Calculated properties

Within DFT (r2SCAN), an O atom (bonded to 1 Ga and 2 Zn; 3.96 Å from the defect) at an O vacancy holding one H (charge -1; as H on metal; the missing O was bonded to 3 Ga; nearest metals Ga at 1.6 Å, Ga at 1.7 Å, Ga at 2.1 Å, Ga at 3.2 Å and Ga at 3.6 Å) in gallium zinc oxide (amorphous, 5 Ga per 1 Zn) (remark: not checked against measurements; a learned potential made the glass; metals trap two of the electrons; without the cell's charged background, about 0.2 eV higher per unit of positive charge; with the core hole its sign may differ) is found to have an initial-state O 1s binding-energy shift (relative to its element's mean in the defect-free film) of -0.27 eV and an initial-state O 1s binding-energy shift (relative to the same atom without the defect) of 0.01 eV.

Within harmonic transition-state theory on RPBE//rev-vdW-DF2, the reaction SiH2Cl2* → SiHCl2* + H* on Ni/Si-terminated NiSi(111) precovered with 6.9 Cl per nm² (1.16 nm² cell) (remark: the reactant is unbound in this method, so this means little) is found to have a log10 of the forward rate constant in s⁻¹ (200 °C) of -2.8, a log10 of the forward rate constant in s⁻¹ (300 °C) of -0.3 and a log10 of the forward rate constant in s⁻¹ (400 °C) of 1.5.